At the r2SCAN+rVV10 level, Ba2InO3I (P4/nmm) shows an electron effective mass of 0.39 m_e. According to r2SCAN+U, NiLiNa3TeO6 (C2) has a distance to the next valence band of its spin of 0.09 eV.